formula; system; theory; remark; QCC C_Q for In-115 [MHz]
amorphous In-Ga mixed oxide with a molar In-to-Ga ratio of 2:1; In atom (bonded to 6 O at 2.09 to 2.27 Å), defect-free, quenched sample 5; LAK on r2SCAN geometries; "such values missed their lab check, which had only other elements; a learned potential made the glass"; -83